Computed values

Compound & Symmetry & Case & Theory & Result \\
\hline
Sc$_{6}$Ga$_{2}$N & Fm$\bar{3}$m & - & r2SCAN & lattice constant a 8.775 Å; density 4.160 g/cm³; mean distance to the nearest neighbour 2.369 Å; shortest distance between two atoms 2.160 Å \\
alpha-titanium(III) oxide & - & iridium dopant on a titanium site (Ir$_{Ti}$), substituted fraction x = 1/16 & r2SCAN & lattice constant a 5.071 Å; lattice constant c 13.96 Å; mean distance from the doped site to its 6 nearest neighbours 2.088 Å; change in volume per atom 0.493 % \\
LaNiBi & P6$_{3}$/mmc & phosphorus dopant on a bismuth site (P$_{Bi}$), substituted fraction x = 1/12 & r2SCAN & lattice constant a 4.477 Å; lattice constant c 17.04 Å; mean distance from the doped site to its 3 nearest neighbours 2.257 Å; change in volume per atom -1.684 % \\
BaPdZn2 & Cmcm & - & r2SCAN & lattice constant a 4.210 Å; lattice constant b 11.57 Å; lattice constant c 7.690 Å; density 6.641 g/cm³; mean distance to the nearest neighbour 2.716 Å; shortest distance between two atoms 2.593 Å \\
Au$_{8}$Ag$_{3}$Ga$_{2}$ & Cmmm & - & r2SCAN & lattice constant a 7.831 Å; lattice constant b 15.59 Å; lattice constant c 4.004 Å; density 13.85 g/cm³; mean distance to the nearest neighbour 2.690 Å; shortest distance between two atoms 2.619 Å \\
Sr2OsO6 & P-3 & - & r2SCAN & lattice constant a 5.496 Å; lattice constant c 4.381 Å \\
Mg$_{4}$La$_{2}$RhAg & Amm2 & - & r2SCAN & lattice constant a 8.238 Å; lattice constant b 4.510 Å; lattice constant c 10.45 Å \\
MnPt$_{8}$ & I4/mmm & - & PBEsol & lattice constant a 8.265 Å; lattice constant c 3.892 Å; density 20.19 g/cm³; mean distance to the nearest neighbour 2.712 Å; mean distance from Pt to its 12 nearest neighbours 2.758 Å \\
BaSrZnP2 & Cmc21 & - & HSE06 & lattice constant a 4.298 Å; lattice constant b 16.71 Å; lattice constant c 7.505 Å; density 4.341 g/cm³; mean distance to the nearest neighbour 2.748 Å; shortest distance between two atoms 2.504 Å \\
ordered InP$_{0.375}$As$_{0.625}$ & Cm & mercury dopant on an indium site (Hg$_{In}$) (site 6 of 6), substituted fraction x = 1/16 & r2SCAN & lattice constant a 14.83 Å; lattice constant b 8.467 Å; lattice constant c 7.407 Å; mean distance from the doped site to its 4 nearest neighbours 2.608 Å; change in volume per atom -0.195 % \\
Au$_{4}$CuSn$_{3}$ & P$\bar{6}$m2 & - & r2SCAN & lattice constant a 4.161 Å; lattice constant c 11.47 Å \\
In3Ga3PSb5 & Cm & Pb substituting for In (next to 1 P and 3 Sb), 1 in 9 & r2SCAN & lattice constant a 14.66 Å; lattice constant b 4.413 Å; lattice constant c 12.54 Å; mean distance from the doped site to its 4 nearest neighbours 2.884 Å; change in volume per atom 1.461 % \\